| crystal | symmetry | system | theory | remark | principal ¹⁰¹Ru hyperfine value (smallest in size) [MHz] | principal ¹⁰¹Ru hyperfine value (middle in size) [MHz] | principal ¹⁰¹Ru hyperfine value (largest in size) [MHz] | core-polarization part of the isotropic ¹⁰¹Ru hyperfine coupling [MHz] |
|---|---|---|---|---|---|---|---|---|
| monoclinic zirconium(IV) oxide | P21/c, no. 14 | Ru substitutional on Zr, charge +1, spin 3/2, about C1 symmetry, nucleus: Ru with 6 O at 1.87 to 2.06 Å, part of the defect and with the most spin | HSE06 | transition-metal guests' couplings missed their lab check; the orbital term is left out, and may be large | 64.5 | 69.6 | 71.9 | 21.0 |